DFT results

compound  case  theory  remark  ground-state partial charge on Ir from Bader analysis [e]  Bader charge of Ir with the core hole (hole charge included) [e]  CLS_max − CLS_min for Ir 4f7/2 over like atoms (initial state) [eV]
O-covered Ir(111) (0.25 ML, fcc sites, 2×2)  surface Ir atom (bonded to 9 Ir, and to C of the adsorbate; 1.2 Å below the adsorbate-free surface's top heavy atom; one of 2 alike) beside reacted Mo(CO)6 (split into C5MoO5 (on Ir and O) and CO (on Ir)), adsorbate coverage of 0.98 per nm²  r²SCAN on r²SCAN+rVV10 geometries  other products may be lower  0.07  -0.09  0.18